Simulation summary

cadmium rhodium chloride (CdRhCl₆) (R3̄, No. 148) by SevenNet-0 (machine-learned potential) (remark: without LO-TO splitting) → highest zone-center phonon 310 cm-1
Ti-Au compound Ti₅Au (C2/m, No. 12) by PET-MAD-S 1.6 (machine-learned potential) (remark: doubtful: it relaxed to a cell whose proportions differ from the given one's by over 8%) → shear modulus (Hill average) 33.43 GPa, Young's modulus (Hill average) 91.34 GPa, Poisson's ratio (Hill average) 0.366, longitudinal speed of sound in a polycrystal 4.717 km/s, transverse speed of sound in a polycrystal 2.167 km/s, elastic Debye temperature 282.9 K
Sn2Ge5Si (Pmm2) by PET-OMat-S (machine-learned potential) → volume 26.4 Å³/atom
sodium zinc phosphide (NaZnP) (P6̄m2, No. 187) by HSE06 hybrid DFT → volume 21.1 Å³/atom
CaInSeS (R3m, No. 160) by DFT-LDA → volume 23.4 Å³/atom
Zr-Co-Al compound ZrCo₅Al₂ (R3̄m, No. 166), on the lattice of VCo5Al2 by PBEsol+DMFT → calculated band gap 0.00 eV
rubidium magnesium chromium fluoride (RbMgCrF₆) (P312, No. 149) by PET-OMat-S (machine-learned potential) → bulk modulus 35 GPa
Y₂CBrCl (P1, No. 1) by DFT-LDA (remark: doubtful: it includes the strain energy of another functional's geometry) → formation energy -1.73 eV/atom
ordered Hg₀.₂₅Zn₀.₇₅S (Amm2, No. 38), Imm2 order by Stillinger-Weber (force field) → volume 21.2 Å³/atom
Na2SnI4 (Cmmm) by HSE06 hybrid DFT (remark: doubtful) → hole mass (harmonic mean over directions) 0.912 m_e
BaLu2PdO5 (P4/mbm), on the lattice of BaLa2PdO5 by HSE06 hybrid DFT → calculated band gap 3.59 eV
Rh-Co compound RhCo₇ (Fm3̄m, No. 225) by r2SCAN meta-GGA → magnetic moment 1.75 μB/atom